Simulation summary

compound	system	functional	remark	quadrupole coupling C_Q of ¹⁷O [MHz]
amorphous mixed oxide of indium, gallium and zinc in the atomic proportions 1:1:2	O atom (bonded to 1 In, 1 Ga and 2 Zn; 3.19 Å from the defect) at an O vacancy holding one H (charge -1; as H on metal; the missing O was bonded to 2 Ga and 1 Zn; nearest metals Ga at 1.5 Å, Ga at 1.7 Å, Zn at 2.1 Å, Zn at 3.2 Å and Zn at 3.4 Å)	HSE06 on r²SCAN geometries	such values missed their lab check; a learned potential made the glass; metals trap two of the electrons, and in HSE06 such forms are almost never as stable as charge +1	2.78